Relaxed structures from a DFT study of Zr(N(CH3)2)2Cp adsorbed on Al-terminated D023-ZrAl3(110)

They can include metastable forms and reference structures, such as a clean host or a free molecule. Learned potentials proposed many of the starting structures, and made any amorphous part.

A slab (Al110C9H17N2Zr31), relaxed in rev-vdW-DF2 with the first 80 atoms held:
169
Lattice="16.5987 0 0 -7.5872 14.7631 0 0 0 27.5" pbc="T T F"
Al 8.299 0 6
Al 15.389 0.738 6
Al 5.881 1.476 6
Al 12.971 2.215 6
Al 3.462 2.953 6
Al 10.552 3.691 6
Al 1.044 4.429 6
Al 8.134 5.167 6
Al -1.375 5.905 6
Al 5.715 6.643 6
Al -3.794 7.382 6
Al 3.296 8.12 6
Al 10.386 8.858 6
Al 0.878 9.596 6
Al 7.968 10.334 6
Al -1.541 11.072 6
Al 5.549 11.81 6
Al -3.959 12.549 6
Al 3.131 13.287 6
Al -6.378 14.025 6
Al 3.546 0.37 7.417
Zr 10.692 1.2 7.417
Zr 1.07 1.753 7.417
Al 8.216 2.583 7.417
Al -1.292 3.323 7.417
Zr 5.854 4.153 7.417
Zr 12.831 4.705 7.417
Al 3.379 5.535 7.417
Al 10.47 6.275 7.417
Zr 1.017 7.105 7.417
Zr 7.994 7.658 7.417
Al -1.458 8.488 7.417
Al 5.633 9.228 7.417
Zr -3.82 10.058 7.417
Zr 3.157 10.611 7.417
Al 10.303 11.441 7.417
Al 0.796 12.181 7.417
Zr 7.942 13.011 7.417
Zr -1.68 13.563 7.417
Al 5.466 14.393 7.417
Al 8.299 0 8.834
Al 15.389 0.738 8.834
Al 5.881 1.476 8.834
Al 12.971 2.215 8.834
Al 3.462 2.953 8.834
Al 10.552 3.691 8.834
Al 1.044 4.429 8.834
Al 8.134 5.167 8.834
Al -1.375 5.905 8.834
Al 5.715 6.643 8.834
Al -3.794 7.382 8.834
Al 3.296 8.12 8.834
Al 10.386 8.858 8.834
Al 0.878 9.596 8.834
Al 7.968 10.334 8.834
Al -1.541 11.072 8.834
Al 5.549 11.81 8.834
Al -3.959 12.549 8.834
Al 3.131 13.287 8.834
Al -6.378 14.025 8.834
Zr 3.488 0.276 10.25
Al 10.634 1.106 10.25
Al 1.127 1.846 10.25
Zr 8.273 2.676 10.25
Zr -1.349 3.229 10.25
Al 5.797 4.059 10.25
Al 12.889 4.799 10.25
Zr 3.436 5.629 10.25
Zr 10.413 6.182 10.25
Al 0.96 7.012 10.25
Al 8.051 7.752 10.25
Zr -1.401 8.582 10.25
Zr 5.576 9.134 10.25
Al -3.877 9.964 10.25
Al 3.214 10.704 10.25
Zr 10.36 11.534 10.25
Zr 0.738 12.087 10.25
Al 7.885 12.917 10.25
Al -1.623 13.657 10.25
Zr 5.523 14.487 10.25
Al 8.299 0 11.579
Al 5.881 1.481 11.581
Al 3.461 2.954 11.583
Al 1.044 4.43 11.584
Al -1.372 5.902 11.582
Al -3.79 7.377 11.577
Al 10.383 8.855 11.551
Al 7.961 10.339 11.632
Al 5.553 11.812 11.584
Al 3.136 13.289 11.574
Al 15.372 0.744 11.716
Al 12.979 2.211 11.708
Al 10.533 3.704 11.72
Al 8.148 5.156 11.718
Al 5.702 6.656 11.719
Al 3.316 8.112 11.725
Al 0.867 9.604 11.722
Al -1.513 11.057 11.719
Al -3.956 12.548 11.688
Al -6.365 14.007 11.719
Zr 10.67 1.197 13.046
Zr 12.839 4.715 13.047
Zr 8.015 7.673 13.043
Zr -3.815 10.033 13.037
Zr -1.667 13.576 13.042
Zr 1.068 1.751 13.054
Zr 5.845 4.146 13.052
Zr 1.016 7.093 13.052
Zr 3.17 10.631 13.057
Zr 7.919 13.001 13.102
Al 5.475 14.484 13.273
Al 3.489 0.283 13.427
Al 8.259 2.668 13.411
Al -1.334 3.257 13.372
Al 3.43 5.62 13.404
Al 10.424 6.179 13.401
Al -1.402 8.561 13.4
Al 5.624 9.197 13.368
Al 10.355 11.516 13.437
Al 0.745 12.099 13.405
Al 8.292 0.003 14.23
Al 5.881 1.482 14.23
Al 3.458 2.95 14.233
Al 1.047 4.419 14.233
Al -1.37 5.903 14.233
Al -3.779 7.371 14.226
Al 10.422 8.818 14.164
Al 5.529 11.862 14.223
Al 3.106 13.296 14.218
Al 8.015 10.281 14.426
Al 15.346 0.747 14.503
Al 12.984 2.212 14.524
Al 5.711 6.676 14.548
Al -3.914 12.525 14.467
Al 10.543 3.694 14.559
Al 8.139 5.174 14.556
Al 3.327 8.125 14.562
Al 0.878 9.597 14.557
Al -1.52 11.056 14.552
Al -6.383 14.044 14.687
Zr 7.901 12.766 16.297
H 5.137 14.406 16.312
H 5.876 9.958 16.446
N 7.952 10.465 16.427
H 6.984 8.6 16.746
H 10.072 10.381 16.659
N -6.663 13.851 16.653
H 0.348 1.137 16.806
H -5.581 12.02 16.828
C 6.814 9.674 16.945
H 9.22 8.886 17.081
C 9.16 9.99 17.13
C 5.795 13.954 17.054
H 2.04 0.806 17.226
C 1.009 0.415 17.303
H 4.958 11.893 17.276
C -5.724 12.964 17.369
H -4.731 13.443 17.452
H 14.763 0.871 17.55
C 5.706 12.629 17.561
C 6.875 14.601 17.707
H 6.695 9.802 18.034
H 9.149 10.281 18.198
H 0.747 0.358 18.374
H -6.077 12.744 18.396
C 6.737 12.461 18.524
C 7.459 13.676 18.613
H 6.933 11.566 19.109
H 8.296 13.866 19.28

A slab (Al110C9H17N2Zr31), relaxed in rev-vdW-DF2 with the first 80 atoms held:
169
Lattice="16.5987 0 0 -7.5872 14.7631 0 0 0 27.5" pbc="T T F"
Al 8.299 0 6
Al 15.389 0.738 6
Al 5.881 1.476 6
Al 12.971 2.215 6
Al 3.462 2.953 6
Al 10.552 3.691 6
Al 1.044 4.429 6
Al 8.134 5.167 6
Al -1.375 5.905 6
Al 5.715 6.643 6
Al -3.794 7.382 6
Al 3.296 8.12 6
Al 10.386 8.858 6
Al 0.878 9.596 6
Al 7.968 10.334 6
Al -1.541 11.072 6
Al 5.549 11.81 6
Al -3.959 12.549 6
Al 3.131 13.287 6
Al -6.378 14.025 6
Al 3.546 0.37 7.417
Zr 10.692 1.2 7.417
Zr 1.07 1.753 7.417
Al 8.216 2.583 7.417
Al -1.292 3.323 7.417
Zr 5.854 4.153 7.417
Zr 12.831 4.705 7.417
Al 3.379 5.535 7.417
Al 10.47 6.275 7.417
Zr 1.017 7.105 7.417
Zr 7.994 7.658 7.417
Al -1.458 8.488 7.417
Al 5.633 9.228 7.417
Zr -3.82 10.058 7.417
Zr 3.157 10.611 7.417
Al 10.303 11.441 7.417
Al 0.796 12.181 7.417
Zr 7.942 13.011 7.417
Zr -1.68 13.563 7.417
Al 5.466 14.393 7.417
Al 8.299 0 8.834
Al 15.389 0.738 8.834
Al 5.881 1.476 8.834
Al 12.971 2.215 8.834
Al 3.462 2.953 8.834
Al 10.552 3.691 8.834
Al 1.044 4.429 8.834
Al 8.134 5.167 8.834
Al -1.375 5.905 8.834
Al 5.715 6.643 8.834
Al -3.794 7.382 8.834
Al 3.296 8.12 8.834
Al 10.386 8.858 8.834
Al 0.878 9.596 8.834
Al 7.968 10.334 8.834
Al -1.541 11.072 8.834
Al 5.549 11.81 8.834
Al -3.959 12.549 8.834
Al 3.131 13.287 8.834
Al -6.378 14.025 8.834
Zr 3.488 0.276 10.25
Al 10.634 1.106 10.25
Al 1.127 1.846 10.25
Zr 8.273 2.676 10.25
Zr -1.349 3.229 10.25
Al 5.797 4.059 10.25
Al 12.889 4.799 10.25
Zr 3.436 5.629 10.25
Zr 10.413 6.182 10.25
Al 0.96 7.012 10.25
Al 8.051 7.752 10.25
Zr -1.401 8.582 10.25
Zr 5.576 9.134 10.25
Al -3.877 9.964 10.25
Al 3.214 10.704 10.25
Zr 10.36 11.534 10.25
Zr 0.738 12.087 10.25
Al 7.885 12.917 10.25
Al -1.623 13.657 10.25
Zr 5.523 14.487 10.25
Al 8.303 0.005 11.586
Al 5.878 1.479 11.584
Al 3.462 2.953 11.58
Al 1.046 4.426 11.581
Al -1.374 5.897 11.552
Al 12.801 7.374 11.641
Al 10.378 8.863 11.586
Al 7.96 10.337 11.566
Al 5.546 11.814 11.582
Al 3.13 13.287 11.583
Al 15.379 0.746 11.719
Al 12.988 2.209 11.706
Al 10.54 3.699 11.705
Al 8.14 5.168 11.707
Al 5.697 6.66 11.71
Al 3.309 8.112 11.72
Al 0.858 9.609 11.724
Al -1.529 11.062 11.723
Al -3.971 12.557 11.721
Al -6.358 14.015 11.718
Zr 1.089 1.761 13.048
Zr 1.008 7.095 13.048
Zr 7.993 7.686 13.041
Zr -3.835 10.045 13.05
Zr 7.939 12.997 13.045
Zr 10.702 1.218 13.066
Zr 5.853 4.159 13.054
Zr 12.838 4.702 13.053
Zr 3.162 10.626 13.052
Zr -1.664 13.584 13.051
Al 10.46 6.237 13.215
Al 3.511 0.298 13.404
Al 8.29 2.7 13.394
Al -1.328 3.23 13.388
Al 3.412 5.606 13.374
Al -1.432 8.556 13.435
Al 5.576 9.149 13.411
Al 10.356 11.529 13.409
Al 0.753 12.111 13.403
Al 5.521 14.464 13.385
Al 8.309 0.018 14.237
Al 5.899 1.491 14.235
Al 3.474 2.958 14.229
Al 1.048 4.423 14.232
Al -1.359 5.876 14.168
Al 10.367 8.868 14.219
Al 7.963 10.357 14.206
Al 5.547 11.817 14.232
Al 3.135 13.305 14.23
Al 12.799 7.362 14.44
Al 15.395 0.737 14.544
Al 13.021 2.186 14.512
Al 8.128 5.226 14.519
Al 5.662 6.638 14.532
Al 3.294 8.114 14.553
Al 0.866 9.607 14.557
Al -1.531 11.067 14.55
Al -3.959 12.554 14.55
Al -6.361 14.024 14.551
Al 10.604 3.66 14.698
Zr 10.355 6.268 16.21
N 12.565 7.249 16.391
H 7.686 8.059 16.461
H -4.503 9.328 16.529
H 8.388 3.472 16.624
N 10.477 3.921 16.641
H 13.558 5.377 16.556
H -2.811 8.922 16.876
H 12.578 3.795 16.973
C -3.856 8.582 17.009
H 9.448 2.117 17.096
C -3.114 6.334 17.09
H -2.093 6.765 17.132
C 8.4 7.605 17.142
C 9.298 3.209 17.183
C 11.636 3.483 17.439
H 9.922 9.219 17.398
H 11.655 2.379 17.514
H 7.497 5.593 17.529
C 9.585 8.21 17.627
C 8.312 6.296 17.689
H 13.161 6.149 18.133
H -4.064 8.563 18.092
H 9.134 3.441 18.249
H 11.597 3.888 18.469
C 9.438 6.107 18.537
C 10.225 7.281 18.496
H 9.656 5.224 19.132
H 11.142 7.445 19.056

A slab (Al110C9H17N2Zr31), relaxed in rev-vdW-DF2 with the first 80 atoms held:
169
Lattice="16.5987 0 0 -7.5872 14.7631 0 0 0 27.5" pbc="T T F"
Al 8.299 0 6
Al 15.389 0.738 6
Al 5.881 1.476 6
Al 12.971 2.215 6
Al 3.462 2.953 6
Al 10.552 3.691 6
Al 1.044 4.429 6
Al 8.134 5.167 6
Al -1.375 5.905 6
Al 5.715 6.643 6
Al -3.794 7.382 6
Al 3.296 8.12 6
Al 10.386 8.858 6
Al 0.878 9.596 6
Al 7.968 10.334 6
Al -1.541 11.072 6
Al 5.549 11.81 6
Al -3.959 12.549 6
Al 3.131 13.287 6
Al -6.378 14.025 6
Al 3.546 0.37 7.417
Zr 10.692 1.2 7.417
Zr 1.07 1.753 7.417
Al 8.216 2.583 7.417
Al -1.292 3.323 7.417
Zr 5.854 4.153 7.417
Zr 12.831 4.705 7.417
Al 3.379 5.535 7.417
Al 10.47 6.275 7.417
Zr 1.017 7.105 7.417
Zr 7.994 7.658 7.417
Al -1.458 8.488 7.417
Al 5.633 9.228 7.417
Zr -3.82 10.058 7.417
Zr 3.157 10.611 7.417
Al 10.303 11.441 7.417
Al 0.796 12.181 7.417
Zr 7.942 13.011 7.417
Zr -1.68 13.563 7.417
Al 5.466 14.393 7.417
Al 8.299 0 8.834
Al 15.389 0.738 8.834
Al 5.881 1.476 8.834
Al 12.971 2.215 8.834
Al 3.462 2.953 8.834
Al 10.552 3.691 8.834
Al 1.044 4.429 8.834
Al 8.134 5.167 8.834
Al -1.375 5.905 8.834
Al 5.715 6.643 8.834
Al -3.794 7.382 8.834
Al 3.296 8.12 8.834
Al 10.386 8.858 8.834
Al 0.878 9.596 8.834
Al 7.968 10.334 8.834
Al -1.541 11.072 8.834
Al 5.549 11.81 8.834
Al -3.959 12.549 8.834
Al 3.131 13.287 8.834
Al -6.378 14.025 8.834
Zr 3.488 0.276 10.25
Al 10.634 1.106 10.25
Al 1.127 1.846 10.25
Zr 8.273 2.676 10.25
Zr -1.349 3.229 10.25
Al 5.797 4.059 10.25
Al 12.889 4.799 10.25
Zr 3.436 5.629 10.25
Zr 10.413 6.182 10.25
Al 0.96 7.012 10.25
Al 8.051 7.752 10.25
Zr -1.401 8.582 10.25
Zr 5.576 9.134 10.25
Al -3.877 9.964 10.25
Al 3.214 10.704 10.25
Zr 10.36 11.534 10.25
Zr 0.738 12.087 10.25
Al 7.885 12.917 10.25
Al -1.623 13.657 10.25
Zr 5.523 14.487 10.25
Al 8.294 0.002 11.577
Al 5.876 1.478 11.582
Al 3.463 2.953 11.584
Al 1.045 4.428 11.583
Al -1.371 5.907 11.582
Al -3.793 7.382 11.579
Al 10.386 8.863 11.574
Al 7.967 10.338 11.584
Al 5.557 11.807 11.632
Al 3.13 13.282 11.551
Al 15.368 0.741 11.719
Al 12.968 2.217 11.688
Al 10.526 3.709 11.719
Al 8.146 5.162 11.722
Al 5.699 6.657 11.725
Al 3.314 8.114 11.719
Al 0.862 9.604 11.718
Al -1.52 11.061 11.72
Al -3.967 12.555 11.708
Al -6.365 14.013 11.715
Zr 10.667 1.193 13.037
Zr 12.837 4.723 13.042
Zr -3.813 10.038 13.046
Zr 3.161 10.636 13.043
Zr -1.675 13.574 13.047
Zr 1.069 1.751 13.053
Zr 5.844 4.146 13.052
Zr 1.016 7.094 13.052
Zr 8.006 7.679 13.058
Zr 7.944 12.986 13.102
Al 10.379 11.49 13.273
Al 3.507 0.302 13.372
Al 8.255 2.666 13.4
Al -1.343 3.233 13.426
Al 3.431 5.62 13.405
Al 10.42 6.193 13.405
Al -1.402 8.565 13.411
Al 5.609 9.207 13.369
Al 0.731 12.096 13.401
Al 5.509 14.474 13.436
Al 8.283 0.008 14.226
Al 5.876 1.48 14.233
Al 3.452 2.951 14.233
Al 1.043 4.424 14.233
Al -1.371 5.908 14.23
Al -3.788 7.377 14.23
Al 10.406 8.84 14.218
Al 8.023 10.34 14.224
Al 3.079 13.3 14.164
Al 5.48 11.829 14.427
Al 12.928 2.244 14.466
Al 3.327 8.132 14.549
Al -3.967 12.559 14.524
Al -6.349 13.991 14.503
Al 10.528 3.702 14.552
Al 8.134 5.167 14.557
Al 5.706 6.673 14.562
Al 0.882 9.604 14.556
Al -1.534 11.066 14.559
Al 15.409 0.744 14.684
H 10.459 11.151 16.312
Zr 7.744 12.869 16.297
N 5.674 11.864 16.428
H 6.162 9.783 16.452
N 15.367 0.411 16.652
H 4.64 13.718 16.653
H 13.245 0.549 16.835
H 0.857 0.825 16.796
H 4.451 10.159 16.758
C 5.487 10.493 16.951
C 9.76 11.533 17.055
H 3.694 12.283 17.084
C 4.706 12.729 17.128
H -0.202 2.188 17.214
C -0.084 1.091 17.296
H 8.304 9.853 17.286
C 14.154 0.853 17.369
H 14.132 1.956 17.443
H -5.966 13.527 17.543
C 8.621 10.855 17.567
C 9.848 12.792 17.703
H 5.66 10.449 18.039
H 4.973 12.856 18.195
H 14.123 0.448 18.4
H -0.014 0.837 18.368
C 8.005 11.701 18.527
C 8.76 12.897 18.611
H 7.12 11.473 19.115
H 8.552 13.731 19.275
